Calculated properties

1. rubidium cadmium scandium selenide (RbCdScSe3) (Cmcm): DFT-PBEsol heat of formation -1.2 eV/atom
2. Al4Ge7Si2As3 (P-4m2): DFT-PBEsol calculated density 4.13 g/cm³, electronic density of states at the Fermi level N(E_F) 0.11 per eV per atom
3. RbMgBi (P4/nmm): r²SCAN+rVV10 calculated density 5.02 g/cm³, energy relative to competing phases -148 meV per atom, E_coh 2.35 eV/atom
4. sodium barium aluminum hydride (NaBaAlH6) (F-43m): r²SCAN, for one domain at 0 K magnitude of the longitudinal piezoelectric coefficient d_33 along c 0.0 pC/N